Computed values

Q: What does optPBE-vdW give for ZrSi (F-43m) (remark: doubtful: the gap is so narrow that the bands may be crossed or inverted)?
A: The calculated smallest direct gap is 0.021 eV.

Q: What does DFT-PBEsol give for ScPO4 (Cmmm)?
A: The lowest optical phonon at the zone centre (negative if imaginary) is 126.0 cm⁻¹.

Task: estimate the DFT-r2SCAN result for Y3InSc4Te4 (I4mm).
Answer: formation energy -0.8 eV per atom

Task: estimate the RPA@r2SCAN result for tetragonal SrSnO3 (I4/mcm).
Answer: formation energy -2.5 eV per atom

Task: estimate the PBEsol+DMFT result for Sc2Mn2Al (Immm).
Answer: largest lasting moment of a d shell in the paramagnet 0.827 μB, largest instantaneous moment of a d shell 2.145 μB and mass enhancement of the quasiparticles 1.669

Task: estimate the DFT-HSE06 result for WNi3 (P63/mmc).
Answer: lowest optical phonon at the zone centre (negative if imaginary) 99.26 cm⁻¹

Task: estimate the DFT-PBEsol result for Sc2N (P63mc) (+3.6% biaxial strain in the (11-20) plane, other dimensions held) (remark: without LO-TO splitting).
Answer: highest zone-center phonon frequency 453 cm⁻¹

Task: estimate the PET-OMAD-S (machine-learned potential) result for In4N2PAs (I-4) (+3% biaxial strain in the (001) plane).
Answer: energy relative to the unstrained cell 10.13 meV/atom and mean in-plane stress, positive in tension 2.622 GPa

Task: estimate the DFT-PBEsol result for Y2SbTe (R3m).
Answer: resistivity times mean free path, ρλ (mean over directions) 21.95 10⁻¹⁶ Ω m², resistivity times mean free path, ρλ (in the basal plane) 17.46 10⁻¹⁶ Ω m², resistivity times mean free path, ρλ (along c) 45.13 10⁻¹⁶ Ω m², Poisson's ratio (Hill average) 0.269, longitudinal speed of sound in a polycrystal 4.253 km/s and transverse speed of sound in a polycrystal 2.390 km/s

Q: What does DFT-r2SCAN give for MoAs2 (C2/m) (at 5 GPa)?
A: The calculated band gap is 0.0 eV.
Experiment gives MoAs2 (C2/m) at ambient pressure a band gap of 0 eV (a metal, no gap).

Task: estimate the SevenNet-l3i5 (machine-learned potential) result for Pd5Li (Cmmm).
Answer: shear modulus (Hill average) 47.19 GPa, Young's modulus (Hill average) 127.3 GPa, Poisson's ratio (Hill average) 0.349, longitudinal speed of sound in a polycrystal 4.544 km/s, transverse speed of sound in a polycrystal 2.187 km/s and elastic Debye temperature 296.0 K

Task: estimate the DFT-r2SCAN result for Zr2MoAu (P4/mmm).
Answer: lattice constant a 3.415 Å, lattice constant c 6.582 Å, density 10.28 g/cm³, mean distance to the nearest neighbour 2.897 Å, shortest distance from Zr to its first shell of neighbours 2.870 Å and longest distance from Zr to its first shell of neighbours 3.481 Å

Task: estimate the DFT-PBEsol result for GaAl3As2PSb (Cm).
Answer: bulk modulus 69 GPa

Task: estimate the RPA@r2SCAN result for GaAs (P63/mmc).
Answer: energy relative to the zinc blende structure 435.9 meV/atom

Task: estimate the PET-MAD-S 1.6 (machine-learned potential) result for In4Sb3P (Cm).
Answer: lowest optical phonon at the zone centre (negative if imaginary) 31.66 cm⁻¹

Q: What does PET-OMat-S (machine-learned potential) give for Zr2WAu (Fm-3m)?
A: The longitudinal speed of sound in a polycrystal is 4.280 km/s, the transverse speed of sound in a polycrystal is 2.063 km/s and the elastic Debye temperature is 257.5 K.